Simulation summary

| Compound | Space group | System | Theory | Surface energy per unit area [J/m²] |
|---|---|---|---|---|
| Li4BaAs2 | R-3m | (10-11) facet, 11.4 Å thick | DFT-PBEsol | 0.54 |